First-principles data

formula  space group  case  functional  electron affinity [eV]
YBiSe(100) slab  No. 129  8.4 Å thick layer  AM05  3.88
Sr2VN3  C2/c  (001) surface, 12.2 Å film  GGA-PBEsol  2.29